Simulation summary

beta-elemental tin, (110) surface plane, 12.4 Å film / RPBE (remark: doubtful: the k-mesh, or the interpolation on it, may be too coarse) / mean density of states in a window of roughly ±0.2 eV centred on E_F: 0.633 states/eV per atom
B20-type rhodium monogermanide / r²SCAN (remark: doubtful) / mean density of states in a window of roughly ±0.2 eV centred on E_F: 0.195 states/eV per atom